Crystal	Space group	Functional	Remark	Lowest optical phonon frequency at Γ (imaginary shown as negative) [cm-1]
Li4HF3	Pm-3m	WC	-	232.2
HfCrIr6	P4/mmm	LDA	-	55.50
intermetallic Pd$_7$AuIn$_4$	P-6m2	PET-OMat-S (machine-learned potential)	-	-33.18
intermetallic Ti$_2$AgAl$_3$	P6$_3$/mmc	EAM (force field)	doubtful: it relaxed to a cell whose proportions differ from the given one's by over 8%	-72.03
C$_6$H$_8$P$_2$O$_4$S	P2$_1$/m	rVV10	-	-879.8
potassium iridium sulfide (KIrS$_2$)	R-3m	optB88-vdW	-	118.1
intermetallic Zr$_2$Mo$_3$Ni	R-3m	EAM (force field)	doubtful: it relaxed to a cell whose proportions differ from the given one's by over 8%	64.14
intermetallic WPt$_4$	I4/m	EAM (force field)	-	86.01
Ti$_5$C$_2$N$_3$	Immm	SevenNet-0 (machine-learned potential)	-	114.8
palladium nickel indium antimonide (PdNi$_2$InSb)	P3m1	HSE	-	89.64
intermetallic RhTi$_4$Al$_5$	P4/mmm	PET-MAD-S 1.6 (machine-learned potential)	-	74.15
magnesium cadmium zinc oxide (MgCdZn$_2$O$_4$)	Pm	MACE-MPA-0 (machine-learned potential)	-	67.85
In$_3$AlP$_2$Sb$_2$	Amm2	GGA-PBEsol	-	33.21
intermetallic Mo$_4$CoRh	F-43m	HSE	-	83.34
Cd$_2$PCl	R3m	PET-OMAD-S (machine-learned potential)	-	31.09
Ga$_3$Al$_3$N$_4$As$_2$	P3m1	MACE-MPA-0 (machine-learned potential)	-	47.28